Computed values

[RPBE//r2SCAN+rVV10] (101)-oriented α-cristobalite SiO2 with 4.9 single surface silanol groups per square nanometer, etch step (*O)2HfF2 + HF(g) + H2O(g) → (*O)HfF3 + *OH + H2O(g) (HF breaking the Hf-O back bond, with H2O as the proton's relay; once the site has reacted with 1 HF; Hf in place of the reacting Si atom; the site also has a dative bond to *OH), 1.63 nm² supercell (remark: not checked against measurements): simultaneous adsorption energy of both reactant molecules (below zero when bound) = -0.67 eV, overall reaction energy (isolated reactants to isolated products) = -0.14 eV, reaction energy before product desorption (relative to isolated reactants) = -0.36 eV, desorption energy of the gas-phase product = 0.22 eV
[RPBE//r2SCAN+rVV10] Si(110) with a monolayer of H (one on each outermost Si atom), etch step (*Si)(*SiH)2SiH + HF(g) + H2O(g) → (*Si)(*SiH)SiHF + *SiH2 + H2O(g) (HF breaking the Si-Si chain bond, with H2O as the proton's relay), 1.25 nm² supercell (remark: not checked against measurements): simultaneous adsorption energy of both reactant molecules (below zero when bound) = -0.26 eV, overall reaction energy (isolated reactants to isolated products) = 0.31 eV, reaction energy before product desorption (relative to isolated reactants) = 0.29 eV, desorption energy of the gas-phase product = 0.03 eV